Simulation summary

the study of adsorption in HSE06 (starting from r2SCAN's structures) run on CuV2O6 (copper metavanadate) in #60, (310) surface, slab: large finished: HSE06 adsorption energy of OH = 2.08 eV